DFT results

Q: What does r2SCAN give for Bi substituting for Ge (site 2 of 2) in Ge3SiO8 [C2/m] (16.7% Bi) (remark: doubtful)?
A: The total magnetization of the cell is 0.500 Bohr magnetons and the max. atomic spin moment ms is 0.105 Bohr magnetons.

Task: estimate the BLYP result for the (100) surface of AlPb [C2/m] (5.3 Å film).
Answer: electron work function 3.19 eV

Task: estimate the HSE06+D3(BJ) result for the (11-20) facet of LaY3O6 [P3m1, trigonal] (t_film = 5.6 Å).
Answer: valence band maximum below the vacuum level 4.77 eV

Q: What does PET-OMat-S (machine-learned potential) give for CrGeTe2 [P-3m1, trigonal]?
A: The K0 is 53 GPa.

Q: What does PBEsol give for an Au substitutional on Ni in CaF2-type NiSi2 (site fraction 1/8)?
A: The electronic DOS in a window of about ±0.4 eV centered on the Fermi energy is 0.320 states/eV per atom.

Q: What does PBE give for Zr2TiWSi8 [C222, orthorhombic]?
A: The electronic DOS in a window of about ±0.4 eV centered on the Fermi energy is 0.309 states/eV per atom.

Q: What does LDA give for a neutral Ta-on-Mo antisite (site 1 of 2) in TaWMo2S8 [Pmm2] (24-atom cell, from the pure elements) (remark: doubtful: it includes the strain energy of another functional's geometry)?
A: The E_f is -0.39 eV.

Q: What does LDA give for the (0 1 0) facet of MgSiP2 [Pna2_1, orthorhombic] (t_film = 4.0 Å)?
A: The valence band maximum below the vacuum level is 5.91 eV.